First-principles data

According to DFT (LDA), wurtzite ZnSe (remark: doubtful: it includes the strain energy of another functional's geometry) has an E_f of -0.57 eV atom⁻¹. As measured, ZnSe (F-43m) has a formation enthalpy of -163 kJ/mol (298 K). According to PET-MAD-S 1.6 (machine-learned potential), Ti3WCu2 (P4/mmm) has an E_f of -0.04 eV atom⁻¹. At the DFT (r2SCAN) level, RbSc2F7 (Cmmm) shows an E_f of -4.08 eV atom⁻¹. According to hybrid DFT (HSE06), Sn2Te3 (R-3m) (remark: doubtful: it includes the strain energy of another functional's geometry) has an E_f of -0.20 eV atom⁻¹. At the DFT (r2SCAN) level, Ni4PdPtFe6 (P4mm) (remark: doubtful: it includes the strain energy of another functional's geometry) shows an E_f of -0.10 eV atom⁻¹. According to MACE-MPA-0 (machine-learned potential), MgCd3Zn2Se6 (Cm) has an E_f of -0.75 eV atom⁻¹. At the MACE-MPA-0 (machine-learned potential) level, PdIrNb2Si2 (Pmc21) shows an E_f of -0.77 eV atom⁻¹. At the SevenNet-l3i5 (machine-learned potential) level, Pd6SnTe2 (P-62m) shows an E_f of -0.39 eV atom⁻¹.